Task: estimate the r2SCAN+rVV10 result for tetragonal HgS$_2$ (space group #113).
Answer: density 6.53 g/cm³ and cohesive energy 2.36 eV/atom

Task: estimate the r2SCAN result for monoclinic In$_4$Si (space group #10).
Answer: density 6.37 g/cm³, cohesive energy 2.82 eV/atom and states at Fermi level 0.35 per eV per atom